Computed values

- p(2×1)-O/Mo(110) (0.5 ML, threefold hollow), surface Mo atom (bonded to 2 O and 10 Mo, and to O of the adsorbate; 1.1 Å below the adsorbate-free surface's top heavy atom) beside intact adsorbed tricarbonyl(1,3-cyclohexadiene)ruthenium, adsorbate coverage of 0.89 per nm²: r2SCAN+rVV10 (remark: at best metastable, as a reacted form is lower) minimum bond distance r_min(Mo–O) 2.04 Å, longest Mo–O bond length 2.12 Å, lower end of the Mo–Mo bond-length range 2.63 Å, maximum bond distance r_max(Mo–Mo) 3.18 Å, d(Mo–O_ads) 2.23 Å